Computed values

Compound & Space group & Functional & Result & expt. \\
\hline
Ga6Rh5 & Immm & DFT (r2SCAN) & density 9.85 g/cm³; energy above competing phases 10 meV/atom; cohesive energy 4.70 eV/atom; states at Fermi level 0.30 per eV per atom & - \\
CuHo2KSe4 & Cmcm & DFT (r2SCAN) & shear modulus 29 GPa; Young's modulus 74 GPa & - \\
VMn7Ba16O32 & C2/m & r²SCAN+U & largest atomic moment 3.16 μB; magnetisation 0.00 T; lead of parallel spins over the best other order -4 meV per magnetic atom & - \\
ZrCuSiAs-type ZnLaAsO & P4/nmm & hybrid DFT (HSE06) & calculated band gap 1.35 eV & optical gap 1.5 eV (direct allowed; weak absorption tail below 3 eV, assigned with bulk data and calculations, optical absorption) \\
AlInMgO4 & Cmcm & DFT (r2SCAN) & formation energy -2.60 eV per atom & - \\
Be4CdTe5 & I-4m2 & DD-r²SCANH with spin-orbit coupling & calculated band gap 2.58 eV & - \\
Zn5Mo & Immm & DFT (r2SCAN) & magnetic moment 0.00 μB per atom & - \\
Ta2BaNa2O7 & I4/mmm & DFT (r2SCAN) & shear modulus 60 GPa; Young's modulus 155 GPa & - \\
HgCu2GeTeSe3 & Cm & the study of doping limits (r²SCAN+rVV10, against HSE06's band edges) & n-type doping limit below the conduction-band bottom -0.04 eV; p-type doping limit above the valence-band top -0.06 eV & - \\
(001)-oriented HgAg2GeTeS3 surface & Cm & r²SCAN+rVV10 & surface energy 0.41 J/m² & - \\
CuCeCsTe4 & P4/nmm & r²SCAN+rVV10 & volume 32.1 Å³ per atom & - \\
Sn4AuNi2 & R-3m & r²SCAN+rVV10 & volume 19.4 Å³ per atom & - \\